Calculated properties

According to r²SCAN, Sc5Se4S [R-3m] has a net magnetic moment μ of 0.00 μB/atom.
According to RPBE, Nb2Be17(0001) surface [R-3m] has a DFT (RPBE) adsorption energy for H* of -0.71 eV, a DFT (RPBE) adsorption energy for S* of -2.86 eV and a DFT-RPBE ΔΔE_ads(H − S) of 2.15 eV.
According to r²SCAN+U, Ca2W3O8 [Cm] has an E_form of -2.43 eV per atom.
At the r²SCAN+rVV10 level, Sc5Sb4Se [Immm] shows a modulus of rigidity (G) of 46 GPa and an E-modulus of 114 GPa.